First-principles data

Crystal, Symmetry, Method, Formation energy [eV/atom]
MgZn2S2Se, Imm2, PBEsol, -0.94